Computed values

the gas-phase reaction SiMe2(NMe2)2 + H2O → SiMe(NMe2)2(OH) + CH4
functional: ωB97M(2)//PBE0-D3(BJ)
298 K reaction enthalpy: -115.9 kJ mol⁻¹

gas-phase reaction between MoO<sub>2</sub>Br<sub>2</sub> and CH<sub>4</sub> yielding the addition product Mo(CH<sub>3</sub>O)(OH)Br<sub>2</sub>
functional: PW6B95-D3(BJ)//ωB97X-D3(BJ)
remark: not checked against measurements
ΔH<sub>r</sub>(T = 298 K): 102.0 kJ mol⁻¹

gas-phase reaction between SiH<sub>2</sub>(CH<sub>3</sub>)<sub>2</sub> and atomic Br yielding SiH(CH<sub>3</sub>)<sub>2</sub> and HBr by abstraction
functional: PW6B95-D3(BJ)//ωB97X-D3(BJ)
ΔH<sub>r</sub>(T = 298 K): 24.5 kJ mol⁻¹

the gas-phase oxidative addition Mo(CH2CHCH2)Cp(CO) + H2 → MoH2(CH2CHCH2)Cp(CO)
functional: ωB97M-V//ωB97X-D3(BJ)
remark: this method missed its lab check on transition metals' reaction enthalpies
ΔH<sub>r</sub>(T = 298 K): -91.1 kJ mol⁻¹
ΔG<sub>rxn</sub> (100 °C, 1 bar): -42.6 kJ mol⁻¹
ΔG<sub>rxn</sub> (200 °C, 1 bar): -29.1 kJ mol⁻¹
ΔG<sub>rxn</sub> (300 °C, 1 bar): -15.4 kJ mol⁻¹
ΔG<sub>rxn</sub> (400 °C, 1 bar): -1.6 kJ mol⁻¹

gas-phase oxidative addition RhCp(CO) + HI → RhHCpI(CO)
functional: CCSD(T)//ωB97X-D3(BJ)
remark: the same calculation in ωB97M-V missed its lab check on transition metals' reaction enthalpies
ΔH<sub>r</sub>(T = 298 K): -221.2 kJ mol⁻¹

the gas-phase reaction Si(NCO)4 + NH3 → Si(NCO)3(NH2) + HNCO
functional: ωB97M(2)//PBE0-D3(BJ)
remark: not checked against measurements
298 K reaction enthalpy: 24.4 kJ mol⁻¹

gas-phase reaction Ru(dmpd)2 → Ru(CH3C(CH2)CHC(CH2)CH2) + Hdmpd, Hdmpd: 2,4-dimethyl-1,3-pentadiene, dmpd: 2,4-dimethylpentadienyl
functional: r²SCAN-D4//PBE0-D3(BJ)
remark: not checked against measurements
ΔH<sub>r</sub>(T = 298 K): 401.3 kJ mol⁻¹

the gas-phase reaction AlH(CH3)Br → Al(CH3)Br + H
functional: ωB97M-V//PBE0-D3(BJ)
remark: not checked against measurements
ΔH<sub>r</sub>(T = 298 K): 354.7 kJ mol⁻¹

insertion channel of the gas-phase SiH<sub>2</sub> + SiH<sub>2</sub>(CH<sub>3</sub>)<sub>2</sub> reaction leading to CH<sub>3</sub>SiH(CH<sub>3</sub>)SiH<sub>3</sub>
functional: CCSD(T)//ωB97X-D3(BJ)
ΔH<sub>r</sub>(T = 298 K): -220.7 kJ mol⁻¹

the gas-phase reaction Se(NEt2)2 + H2O → Se(NEt2)(OH) + HNEt2
functional: CCSD(T)//PBE0-D3(BJ)
remark: not checked against measurements
298 K reaction enthalpy: 28.9 kJ mol⁻¹

gas-phase reaction Mo(iPrCp)2H2 + NH3 → Mo(iPrCp)H2(NH2) + iPrCpH
functional: r²SCAN-D4//PBE0-D3(BJ)
remark: not checked against measurements
298 K reaction enthalpy: 206.2 kJ mol⁻¹

insertion channel of the gas-phase SiH<sub>2</sub> + SiHCl<sub>3</sub> reaction leading to SiH<sub>2</sub>ClSiHCl<sub>2</sub>
functional: r²SCAN-D4//ωB97X-D3(BJ)
ΔH<sub>r</sub>(T = 298 K): -237.9 kJ mol⁻¹

gas-phase reaction MoOCl<sub>4</sub> + HCOOH → MoO(HCOO)Cl<sub>3</sub> + HCl
functional: PW6B95-D3(BJ)//ωB97X-D3(BJ)
remark: the same calculation in ωB97M-V missed its lab check on transition metals' reaction enthalpies
ΔH<sub>r</sub>(T = 298 K): 4.2 kJ mol⁻¹

gas-phase reaction Ru(CH2CHCHCH2)(CO)3 → Ru(CO)3 + CH2CHCHCH2
functional: r²SCAN+rVV10//PBE0-D3(BJ)
remark: not checked against measurements
ΔH<sub>r</sub>(T = 298 K): 280.2 kJ mol⁻¹

the gas-phase silylation In(CH3)3 + Si2H6 → In(SiH3)(CH3)2 + SiH3CH3
functional: PW6B95-D3(BJ)//ωB97X-D3(BJ)
remark: not checked against measurements
ΔH<sub>r</sub>(T = 298 K): -46.3 kJ mol⁻¹

the gas-phase reaction SiMe3(StBu) → SiMe3(SH) + Me2C=CH2
functional: PBE0-D3(BJ)
remark: not checked against measurements
298 K reaction enthalpy: 73.3 kJ mol⁻¹
reaction entropy at 298 K and 1 bar: 189 J/(mol K)

gas-phase reaction Al(iPr-amd)(C2H5)2 → AlH(iPr-amd)(C2H5) + C2H4, iPr-amd: N,N'-diisopropylacetamidinate
functional: ωB97M(2)//PBE0-D3(BJ)
remark: the same calculation in ωB97M-V missed its lab check
ΔH<sub>r</sub>(T = 298 K): 122.4 kJ mol⁻¹

Ga(CH<sub>2</sub>)(CH<sub>3</sub>)<sub>2</sub> + CH<sub>4</sub> abstraction channel of the gas-phase Ga(CH<sub>3</sub>)<sub>3</sub> + CH<sub>3</sub> reaction
functional: r²SCAN-D4//ωB97X-D3(BJ)
ΔH<sub>r</sub>(T = 298 K): -22.2 kJ mol⁻¹

gas-phase reaction between MoOF<sub>4</sub> and SiH<sub>2</sub>Cl<sub>2</sub> yielding the addition product Mo(SiH<sub>2</sub>ClO)ClF<sub>4</sub>
functional: ωB97M-V//ωB97X-D3(BJ)
remark: not checked against measurements
ΔH<sub>r</sub>(T = 298 K): 39.8 kJ mol⁻¹
ΔG<sub>rxn</sub> (100 °C, 1 bar): 98.2 kJ mol⁻¹
ΔG<sub>rxn</sub> (200 °C, 1 bar): 114.8 kJ mol⁻¹
ΔG<sub>rxn</sub> (300 °C, 1 bar): 131.3 kJ mol⁻¹
ΔG<sub>rxn</sub> (400 °C, 1 bar): 147.8 kJ mol⁻¹

gas-phase reaction Rh(EtCp)(cod) + H2 → RhH(cod) + EtCpH, cod: 1,5-cyclooctadiene
functional: ωB97M-V//PBE0-D3(BJ)
remark: not checked against measurements
298 K reaction enthalpy: 209.9 kJ mol⁻¹
reaction Gibbs free energy at 298 K and 1 bar: 185 kJ mol⁻¹
reaction Gibbs free energy at 500 K and 1 bar: 167 kJ mol⁻¹
reaction Gibbs free energy at 700 K and 1 bar: 151 kJ mol⁻¹

gas-phase protolysis Si(CH3)3(N(CH3)2) + HCl → SiCl(CH3)2(N(CH3)2) + CH4
functional: PBE0-D3(BJ)//ωB97X-D3(BJ)
ΔH<sub>r</sub>(T = 298 K): -122.1 kJ mol⁻¹

gas-phase reaction AlClF2 → AlF2 + Cl
functional: CCSD(T)//PBE0-D3(BJ)
remark: not checked against measurements
ΔH<sub>r</sub>(T = 298 K): 482.5 kJ mol⁻¹

the gas-phase reaction Si(CH3)3(OC(CH3)(CHC(CH3)(O))) → Si(CH2)(CH3)(OC(CH3)(CHC(CH3)(O))) + CH4
functional: r²SCAN+rVV10//PBE0-D3(BJ)
remark: not checked against measurements
ΔH<sub>r</sub>(T = 298 K): 111.9 kJ mol⁻¹

gas-phase reaction InMe2(OiPr) → InMe2(OH) + propene
functional: r²SCAN-D4//PBE0-D3(BJ)
remark: not checked against measurements
298 K reaction enthalpy: 63.1 kJ mol⁻¹